formula  case  functional  remark  Rice-Wang change in cleavage work per impurity atom (negative when embrittling), impurity at its minimum-energy site on either cleaved surface [eV]
hcp Ru Σ7 (0001) twist grain boundary containing Zr  one solute atom per 1.33 nm²  RPBE  only its sign in r2SCAN was checked against measurements  -0.69